Computed values

- BaIr₂In₉ (P6/mmm): DFT (r2SCAN) distance between the nearest iridium and indium atoms 2.57 Å, distance between the nearest barium and indium atoms 3.87 Å
- PbYbF₅ (C2/c): DFT (r2SCAN) distance between the nearest ytterbium and fluorine atoms 2.21 Å, distance between the nearest lead and fluorine atoms 2.56 Å
- Pt₉Ga₂Sn (P4/mmm): DFT (r2SCAN) distance between the nearest platinum and gallium atoms 2.75 Å, shortest Pt–Pt distance 2.75 Å, distance between the nearest platinum and tin atoms 2.79 Å
- Li₄Dy₃ScS₈ (R3̄m): DFT (r2SCAN) distance between the nearest scandium and sulfur atoms 2.63 Å, distance between the nearest lithium and sulfur atoms 2.69 Å, distance between the nearest dysprosium and sulfur atoms 2.71 Å
- Ba₄Cu₃O₆Se (Im3̄m): DFT (r2SCAN) distance between the nearest copper and oxygen atoms 1.96 Å, distance between the nearest barium and oxygen atoms 2.77 Å, distance between the nearest barium and selenium atoms 3.40 Å
- Hf₄NbIn₃ (P4/mmm): DFT (r2SCAN) distance between the nearest hafnium and niobium atoms 2.88 Å, distance between the nearest hafnium and indium atoms 3.07 Å
- Rb₂Fe(SO₄)₂·6H₂O Tutton salt: r2SCAN+U distance between the nearest hydrogen and oxygen atoms 0.98 Å, distance between the nearest sulfur and oxygen atoms 1.48 Å, distance between the nearest iron and oxygen atoms 2.07 Å, distance between the nearest rubidium and oxygen atoms 2.87 Å
- MgPd₆Ga₅ (Cmmm): DFT (r2SCAN) distance between the nearest palladium and gallium atoms 2.60 Å, distance between the nearest magnesium and palladium atoms 2.71 Å
- C₂₆H₂₄MnN₆O₂S₂ (P1̄): r2SCAN+rVV10 distance between the nearest hydrogen and carbon atoms 1.08 Å, distance between the nearest nitrogen and carbon atoms 1.18 Å, distance between the nearest carbon and oxygen atoms 1.22 Å, shortest C–C distance 1.37 Å, distance between the nearest carbon and sulfur atoms 1.62 Å, distance between the nearest nitrogen and manganese atoms 2.14 Å
- Cs2NaTi3F12 (R-3m): r2SCAN+U distance between the nearest titanium and fluorine atoms 1.89 Å, distance between the nearest sodium and fluorine atoms 2.29 Å, distance between the nearest cesium and fluorine atoms 3.15 Å
- Fr₂PdPo₂ (Immm): r2SCAN+rVV10 distance between the nearest palladium and polonium atoms 2.76 Å, distance between the nearest francium and polonium atoms 3.93 Å
- BaCaAu₂As₂ (P3̄m1): DFT (r2SCAN) distance between the nearest gold and arsenic atoms 2.60 Å, distance between the nearest calcium and gold atoms 3.18 Å, distance between the nearest barium and arsenic atoms 3.44 Å